DFT results

Ba1 Bi1 Cd1 F1(100) surface in P4/nmm, 6.9 Å thick layer by GGA-PBEsol → E_vac − E_VBM 3.0 eV
MgIn2Ga9 in P4/mmm, Pb substituting for In, 1 in 8 by DFT-LDA (remark: doubtful: it includes the strain energy of another functional's geometry) → energy of substitution 0.1 eV
Hf1 Nb1 Sn1(001) surface in I4/mmm, 15.2 Å thick layer by r²SCAN → γ_surf 1.2 J/m2
stannite Cu2CdSnTe4, calcium replacing cadmium, sublattice concentration 1/4 by HSE → energy of substitution -1.7 eV
Ag3 Au2 Pd2(110) surface in C2/m, 3.7 Å thick layer by r²SCAN → ⟨dNN⟩ 2.729 Å, geometric slab thickness excluding atomic radii 2.879 Å, shortest nearest-neighbor distance 2.693 Å
Zr3Pd5 in P4/mmm, (110) surface, 12.2 Å film by HSE → theoretical electronic band gap 0.0 eV
CaZn2Bi2 in P-3m1, (10-11) surface, 3.5 Å film by vdW-DF3-opt1 → electron affinity χ 3.9 eV
Cu1 Mg1 O4 V1 in Cmcm, phosphorus replacing oxygen (4-fold site), sublattice concentration 1/16 by HSE → lattice parameter along the a axis 5.903 Å, lattice parameter b 8.657 Å, c lattice constant 6.385 Å, average distance from the dopant site to its nearest neighbor 2.178 Å, change in average atomic volume 5.147 %
Co3 Ga1 Sc2 in P63/mmc by r²SCAN → heat of formation -0.4 eV atom⁻¹
two-layer pseudowollastonite (CaSiO3), antimony replacing calcium (site 2 of 2), sublattice concentration 1/6 by r2SCAN+D3(BJ)-ATM → total spin moment ms of the cell 1 Bohr magnetons, highest spin moment of any atom 0.165 Bohr magnetons
Mg1 Sn9 Y2 in P4/mmm, lutetium replacing yttrium, sublattice concentration 1/4 by HSE → density of states N(E) averaged over approximately EF ± 0.4 eV 0.404 states/eV per atom
Ag2 S2 Se1 Te1 in Cmc21 by HSE → lattice parameter along the a axis 11.50 Å, lattice parameter b 8.711 Å, c lattice constant 6.597 Å, D_calc 4.891 g/cm^3, ⟨dNN⟩ 2.466 Å, shortest nearest-neighbor distance 2.375 Å
Mo1 P2 in Cmc21, cadmium replacing molybdenum, sublattice concentration 1/12 by OFR2 → density of states N(E) averaged over approximately EF ± 0.4 eV 0.248 states/eV per atom
SrZnGa2Sn in Imm2, (100) surface, 4.5 Å film by HISS (remark: doubtful) → density of states N(E) averaged over approximately EF ± 0.2 eV 0.402 states/eV per atom
MgIn2HfO6 in R3, Si substituting for In (site 1 of 2), 1 in 8 by r²SCAN → lattice parameter along the a axis 5.355 Å, c lattice constant 14.38 Å, average nearest-neighbor distance at the 6-coordinate dopant site 1.867 Å, change in average atomic volume -1.466 %
As4 In5 N1 in I-4, lead replacing indium (next to 4 As), sublattice concentration 1/20 by PET-MAD-S 1.6 (machine-learned potential) → energy of substitution 1.0 eV
Hf1 Pd1 Pt1 Sc1 in F-43m, neutral vacant scandium site, 32-atom cell, chemical potentials of the pure elements by SevenNet-0 (machine-learned potential) → ΔEf 1.6 eV
Ca1 Rb2 S4 Zn2 in C2/m by HSE → V/N 25 A^3/atom
Cu2 Ni1 Sr1(11-20) surface in R-3m, 6.2 Å thick layer by MACE-MPA-0 (machine-learned potential) → γ_surf 1.0 J/m2
Sc4GaGeC2 in P-6m2, (11-20) surface, 4.9 Å film by HISS → theoretical electronic band gap 0.0 eV
Ag4 As2 Ba3 Sb2 Sr1 in Cm by r²SCAN → V/N 29 A^3/atom
As3 Co1 Ir4 La2 in P-4m2, neutral argon interstitial, 30-atom cell, chemical potentials of the pure elements by GGA-PBEsol → ΔEf 7.3 eV
Mg1 Y2(001) surface in Cmcm, 8.1 Å thick layer by HSE (remark: doubtful: it includes the strain energy of another functional's geometry) → γ_surf 1.0 J/m2
15R-SiC, tungsten replacing silicon (site 4 of 5), sublattice concentration 1/35 by OFR2 (remark: doubtful: it includes the strain energy of another functional's geometry) → energy of substitution 4.4 eV
Nb1 Ti9 Zn2 in P4/mmm, hafnium replacing titanium (site 2 of 4), sublattice concentration 1/18 by r²SCAN → energy of substitution 0.2 eV
Bi1 Cd2 Sb3 Sr4 in Cm by HSE → D_calc 5.549 g/cm^3, ⟨dNN⟩ 3.091 Å, lattice parameter along the a axis 18.11 Å, lattice parameter b 4.802 Å, c lattice constant 7.912 Å, angle β between the conventional lattice vectors a and c 90.03 degrees
Ca5 P2 Sb1 in I4/mcm, neutral vacant calcium site (3-fold site), cell size N_atoms = 32 by vdW-DF3-opt2 → density of states N(E) averaged over approximately EF ± 0.4 eV 0.234 states/eV per atom
YScPd in P31m, Zn substituting for Sc, 1 in 9 by GGA-PBEsol → density of states N(E) averaged over approximately EF ± 0.4 eV 1.009 states/eV per atom
TaV5Cr2 in I4/mmm by GGA-PBEsol → K0 213 GPa
O3 Sb2 in P21/c by r²SCAN (remark: doubtful: it includes the strain energy of another functional's geometry) → heat of formation -1.4 eV atom⁻¹; vs experiment: O3 Sb2 (phase not stated): formation enthalpy = -708.8 kJ/mol (298 K)
Rh2Al5 in P63/mmc, Ag substituting for Rh (9-fold site), 1 in 8 by GGA-PBEsol → energy of substitution 3.3 eV
RhNi2Al3 in P4/mmm by r²SCAN → lattice parameter along the a axis 2.904 Å, c lattice constant 8.727 Å, D_calc 6.797 g/cm^3, ⟨dNN⟩ 2.503 Å, shortest nearest-neighbor distance 2.490 Å